Calculated properties

YInS2 (space group R3m); LDA (VWN); electron effective mass 0.49 mₑ